{"compound": "bcc Mo", "system": "Hf at a substitutional site (Hf_Mo), site fraction 1/32", "method": "LAK", "density of states within about 0.4 eV of the Fermi level [states/eV per atom]": 0.526}
{"compound": "intermetallic NbPt2 (001)", "space_group": "Immm", "system": "16.9 Å thick", "method": "GGA-PBEsol", "density of states within about 0.2 eV of the Fermi level [states/eV per atom]": 0.775}
{"compound": "Cs3Mg3Br5Cl4", "space_group": "P-1", "method": "GGA-PBEsol", "electron effective mass [electron masses]": 0.37}
{"compound": "lanthanum tantalum oxide LaTaO4", "space_group": "I-4m2", "system": "(100) surface, 10.0 Å thick", "method": "GGA-PBE", "calculated band gap [eV]": 2.2}
{"compound": "Fe3Co2Pt", "space_group": "P4/mmm", "system": "(110) surface, 3.9 Å film", "method": "GGA-PBE", "mean distance to the nearest neighbour [Å]": 2.420, "distance between the film's outermost nuclei [Å]": 1.927, "shortest distance between two atoms [Å]": 2.371}
{"compound": "CaHfO2Te", "space_group": "I4mm", "method": "HSEsol", "calculated band gap [eV]": 0.6}
{"compound": "Hf3CN2", "space_group": "P-3m1", "system": "B incorporated on the N sublattice (B_N), 5.56% B doping", "method": "GGA-PBEsol", "density of states within about 0.4 eV of the Fermi level [states/eV per atom]": 0.246}
{"compound": "Pb3SeTe2 (10-10)", "space_group": "P-3m1", "system": "15.5 Å thick", "method": "DFT-LDA", "remark": "doubtful: it includes the strain energy of another functional's geometry", "surface energy [J/m²]": 0.5}